DD-RSH-CAM with spin-orbit coupling run on Zn2GeS4 (I-42m) finished: theoretical E_gap = 4.3 eV
DD-r2SCANH with spin-orbit coupling run on tetragonal GaAgS2 finished: theoretical E_gap = 2.6 eV; vs experimental value: band gap 2.7 eV